DFT results

Q: What does ωB97M-V/SMD//B3LYP-D4 give for the third intermediate in the aqueous cleavage of the Si-O bond of SiF3-OSiH3 (a cluster model of SiO2) by HF with HCl (3 further explicit waters, etchant at 1 mol/L, its parts already together, associative path; at this point: adduct)?
A: The Si–O(leaving group) Wiberg bond index is 0.39, the partial charge on the central Si from IAO population analysis is 2.00 e and the q_IAO(leaving O) is -0.82 e.